First-principles data

formula & case & theory & remark & thermodynamic threshold energy at 0 K [eV] \\
\hline
ion-pair production in the gas phase (e + SiFCl$_{2}$ → SiCl$_{2}$⁺ + F⁻ + e) & - & ωB97M-V//ωB97X-D3(BJ) & not checked against measurements & 10.76 \\
ion-pair production in the gas phase (e + MgHCl → MgH⁺ + Cl⁻ + e) & - & B2GP-PLYP-D3(BJ)//ωB97X-D3(BJ) & not checked against measurements & 8.29 \\
the gas-phase ion-pair formation e⁻ + Se(NH2)(NEtMe) → Se(NEtMe)⁺ + NH2⁻ + e⁻ & - & r²SCAN-D4//ωB97X-D3(BJ) & not checked against measurements & 9.07 \\
the gas-phase dissociative electron attachment e⁻ + SiFClBrI → SiFClBr + I⁻ & - & CCSD(T)//ωB97X-D3(BJ) & not checked against measurements & 0.18 \\
gas-phase dissociative electron attachment e⁻ + SiMe2(vinyl) → SiMe2⁻ + C2H3 & - & PBE0-D3(BJ)//ωB97X-D3(BJ) & not checked against measurements & 2.71 \\
the gas-phase dissociative electron attachment e⁻ + Mo(NtBu)F → MoF⁻ + NtBu & - & r²SCAN-D4//ωB97X-D3(BJ) & not checked against measurements; a ground state's spin is unsure & 4.10 \\
gas-phase dissociative electron attachment e⁻ + Ir(hfac)(CO)2 → Ir(hfac)(CO)⁻ + CO & hfac: hexafluoroacetylacetonato & B2GP-PLYP-D3(BJ)//ωB97X-D3(BJ) & not checked against measurements & 0.55 \\
gas-phase dissociative electron attachment e⁻ + Si(NH2)(OMe)2 → Si(NH2)(OMe) + OCH3⁻ & - & r²SCAN-D4//ωB97X-D3(BJ) & not checked against measurements & 1.45 \\
ionizing collision of an electron with a free ZnF molecule yielding Zn + F⁺ + 2e & - & PBE0-D3(BJ)//ωB97X-D3(BJ) & not checked against measurements & 20.33 \\
the gas-phase dissociative electron attachment e⁻ + butyrolactone → C4H5O2⁻ (SMILES O=C1[CH]CCO1) + H & parent molecule: γ-butyrolactone & PBE0-D3(BJ)//ωB97X-D3(BJ) & not checked against measurements & 2.33 \\
dissociative electron attachment to gas-phase GaH$_{3}$(THF) yielding H⁻ and GaH$_{2}$(THF) & thf: tetrahydrofuran & ωB97M-V//ωB97X-D3(BJ) & not checked against measurements & 2.77 \\
F⁻ production by DEA to gas-phase CoF$_{4}$ with CoF$_{3}$ as the neutral fragment & - & CCSD(T)//ωB97X-D3(BJ) & not checked against measurements; some of this molecule's thresholds have a large triples correction & -1.63 \\
e + FeF(CO) → CO + FeF+ + 2e (dissociative ionization, gas phase) & - & r²SCAN-D4//ωB97X-D3(BJ) & not checked against measurements & 10.16 \\
the gas-phase dissociative electron attachment e⁻ + GaHF → GaH + F⁻ & - & PBE0-D3(BJ)//ωB97X-D3(BJ) & not checked against measurements & 0.78 \\
gas-phase dissociative ionization e⁻ + HfCp2(OH) → HfCp2⁺ + OH + 2 e⁻ & - & ωB97M-V//ωB97X-D3(BJ) & not checked against measurements & 10.79 \\
reaction ZrH(g) + e⁻ → Zr⁺(g) + H⁻(g) + e⁻ & - & r²SCAN-D4//ωB97X-D3(BJ) & not checked against measurements; a ground state's spin is unsure; an atom's spin-orbit lowering may be too small & 8.57 \\